Compound; Space group; Method; Intraband plasma frequency [eV]; Square root of the mean-square Fermi velocity [×10⁵ m/s]; Product of resistivity and mean free path [×10⁻¹⁶ Ω m²]; ωp,min [eV]; max. plasma freq. [eV]; Best-axis ρλ [×10⁻¹⁶ Ω m²]
Y2PtZn; Amm2; DFT (r2SCAN); 3.63; 3.88; 16.2; 2.97; 4.30; 11.7